gallium monoarsenide (GaAs), Ir interstitial (Ir_i), charge +2, spin 1/2, about Cs symmetry, nucleus: As with 1 Ir at 2.44 Å and 3 Ga at 2.48 Å, 2.44 Å from the atom with the most spin by r²SCAN on HSE06 geometries -> eQV_zz/h at the ⁷⁵As nucleus 18.2 MHz, net unpaired spin inside the atomic Voronoi polyhedron 0.131 electrons